Simulation summary

C$_{20}$H$_{17}$N$_{3}$O$_{3}$ [P1], 4 GPa
functional: MGGAC
remark: doubtful
hole mass (harmonic mean over directions): 3.634 m_e